First-principles data

Formula; Space group; Theory; Result
K3TaTe4; No. 217; DFT (PBEsol); "softest optical mode frequency at q = 0 (negative if unstable) 45.84 cm^-1; ne − no 0.000"
BeCd2S2Se; No. 44; r2SCAN meta-GGA; "softest optical mode frequency at q = 0 (negative if unstable) 45.90 cm^-1; average ε∞ 5.659; directionally averaged long-wavelength refractive index 2.379"